Computed values

r2SCAN+rVV10 predicts that an O atom (bonded to O and 2 Hf of the surface) of adsorbed atomic O on hydroxylated monoclinic HfO2(-111), with 2.3 terminal OH and 2.3 bridging OH per nm² (coverage 0.76 per nm²) has an O–O(surface) bond distance of 1.48 Å, a minimum O–Hf bond distance to the substrate of 2.12 Å, a longest O–Hf(surf) bond length of 2.33 Å and a height h above the top non-H atom of the adsorbate-free slab of -0.3 Å.
HSE06 at r2SCAN's lattice predicts that interstitial O in alpha-Al2O3 (space group R-3c) (charge 0, C2 symmetry) has a d(O–O) at the defect of 1.431 Å.
r2SCAN+rVV10 gives an O atom (bonded to O, and to N of the surface) of intact adsorbed O3 on amorphous Si$_{3}$N$_{4}$ bearing 4.3 NH$_{2}$ groups and 4.3 NH groups per square nanometer (surface concentration Γ = 0.86 nm⁻²) (remark: one small patch, and a learned potential made the glass; the surface is metastable, as it has a lower form; at best metastable, as a reacted form is lower) a r(O-O) of 1.53 Å, a bond length between adsorbate O and surface N of 1.43 Å and a height h above the top non-H atom of the adsorbate-free slab of -0.2 Å.
r2SCAN predicts that a pair made of hafnium on the indium site and a native oxygen interstitial in bixbyite indium oxide (space group Ia$\bar{3}$, #206) (defect charge +1, C1 point symmetry) has a d(O–O) at the defect of 1.478 Å and a total spin moment m$_{spin}$ of 0 Bohr magnetons.
PBEsol at r2SCAN's lattice predicts that a native oxygen interstitial in β-gallium oxide (C1-symmetric defect at the 3-fold O site, q = 0) has a d(O–O) at the defect of 1.440 Å.
r2SCAN+rVV10 gives an O atom (bonded to O, and to Ir of the surface; one of 2 alike) of intact adsorbed O2 on pristine iridium (111) substrate (surface concentration Γ = 0.98 nm⁻²) a r(O-O) of 1.39 Å, a bond length between adsorbate O and surface Ir of 1.96 Å and a height h above the top non-H atom of the adsorbate-free slab of 2.0 Å.
r2SCAN+rVV10 predicts that a surface O atom (bonded to O and 3 Zr; 2.4 Å below the adsorbate-free surface's top heavy atom) beside reacted XeF2 (split into Xe (on Zr) and 2 × F (on Zr)) on bare ($\bar{1}$11) surface of monoclinic ZrO$_{2}$ (surface concentration Γ = 0.75 nm⁻²) (remark: other products may be lower) has a r(O-O) of 1.46 Å, a shortest O–Zr bond of 2.19 Å and a longest O–Zr bond of 2.64 Å.
r2SCAN+rVV10 gives an O atom (in C3H9O3Si; bonded to O and C; accepting an H bond from O) of the adsorbed product of the step O-SiMe3* + O3 → O-SiMe2(OOOMe)* (earlier: SiMe3(NMe2) binds at O-H and loses NMe2 as HNMe2) on (101) surface of α-cristobalite SiO$_{2}$ with a single-silanol density of 4.9 nm⁻² (surface concentration Γ = 0.61 nm⁻²) (remark: the product may have lower forms) a r(O-O) of 1.43 Å, a d(O–C) of 1.43 Å, a d(H···A) of the H-bond accepted from O of 1.76 Å and a height h above the top non-H atom of the adsorbate-free slab of 1.3 Å.
r2SCAN gives Si on Ga's site next to interstitial O in InGaZnO4 (space group P2/m) (Ga and Zn ordered in rows, charge +1, C1 but nearly Cs symmetry) a d(O–O) at the defect of 1.438 Å, an average distance between the defect Si atom and 4 neighboring O atoms of 1.713 Å and a total spin moment m$_{spin}$ of 0 Bohr magnetons.
r2SCAN+rVV10 predicts that an O atom (bonded to O; one of 2 alike) of gaseous ozone (O3) (in the isolated-molecule limit) has a r(O-O) of 1.26 Å.